Simulation summary

We ran r2SCAN meta-GGA on wurtzite-derived MnGeN$_2$ and found that its magnetization M is 0.00 Bohr magnetons per atom.
We ran r2SCAN+U on MnTiO$_4$ (Cmmm) and found that its magnetization M is 0.00 Bohr magnetons per atom.
When Sc2S3-type Lu$_2$Se$_3$ is calculated with r2SCAN+rVV10, the magnetization M is 0.00 Bohr magnetons per atom.
When NiPd$_3$Pt$_2$Si$_3$ (Amm2) is calculated with DFT (PBE), the magnetization M is 0.00 Bohr magnetons per atom.
When Cs$_4$Sb$_2$S$_5$ (C2) is calculated with r2SCAN meta-GGA, the magnetization M is 0.00 Bohr magnetons per atom.
When Sr$_3$Fe$_8$Ge$_2$As$_6$ (Cmm2) is calculated with r2SCAN meta-GGA, the magnetization M is 0.00 Bohr magnetons per atom.
When Gd$_2$ZnIn (Fm$\bar{3}$m) is calculated with DFT (PBE), the magnetization M is 3.71 Bohr magnetons per atom.
We ran r2SCAN+rVV10 on orthorhombic perovskite NaNiF$_3$ and found that its magnetization M is 0.00 Bohr magnetons per atom. Experiment gives NaNiF3 (phase not stated) a saturation moment per atom of 0.0118 μB (in a saturating field, 77 K, weak ferromagnetic moment of canted antiferromagnet).
We ran r2SCAN+rVV10 on BaMnBiH (R$\bar{3}$m) and found that its magnetization M is 0.00 Bohr magnetons per atom.
When La$_2$FeAlO$_6$ (P2$_1$/c) is calculated with r2SCAN+U, the magnetization M is 0.00 Bohr magnetons per atom.
When Rb$_2$CoPdCl$_6$ (P4/mmm) is calculated with r2SCAN+U+rVV10, the magnetization M is 0.00 Bohr magnetons per atom.
We ran DFT (PBE) on Na$_2$PtAs$_2$ (Cmcm) and found that its magnetization M is 0.00 Bohr magnetons per atom.